Simulation summary

At the DFT (PBE) level, WAg (Pm3̄m, no. 221) shows a formation energy from the elements of 1.19 eV/atom.
According to DFT (PBE), Nb2MoGe2Si4 (Cm) has a formation energy from the elements of -0.38 eV/atom.
At the DFT (LDA) level, Ag₂PbSnS₄ (C2/m, no. 12) shows a formation energy from the elements of -0.43 eV/atom.
According to DFT (LDA), PTaC₂ (P3m1, no. 156) (remark: doubtful: it includes the strain energy of another functional's geometry) has a formation energy from the elements of 0.43 eV/atom.
At the DFT (PBEsol) level, TlBiTe₂ (R3̄m, no. 166) (remark: doubtful: it includes the strain energy of another functional's geometry) shows a formation energy from the elements of -0.24 eV/atom.
At the RPBE level, ordered CdS₀.₅Se₀.₅ (R3̄m, no. 166) (remark: doubtful: it includes the strain energy of another functional's geometry) shows a formation energy from the elements of -0.47 eV/atom.
At the MACE-MPA-0+D3(BJ) (machine-learned potential) level, InAlO3 (R32) shows a formation energy from the elements of -2.44 eV/atom.
At the MACE-MPA-0 (machine-learned potential) level, Co₆Zn₂CSe (P4/mmm, no. 123) shows a formation energy from the elements of 0.42 eV/atom.